the aqueous cleavage of the Hf-O bond of HfF3-OSi(OH)3 (a cluster model of a silicate of Hf) by F⁻, 3 further explicit waters, etchant at 1 mol/L, a path on which the metal first binds the new group | ωB97M-V/C-PCM//B3LYP-D4 (remark: this method missed its lab check; includes the metal's uptake of water; the metal may hold too few waters; forms with a further bridge, which can be much lower, were left out) | free energy of the third transition state (Hf-O bond breaking) with respect to the isolated reactants at 25 °C: -122.9 kJ mol⁻¹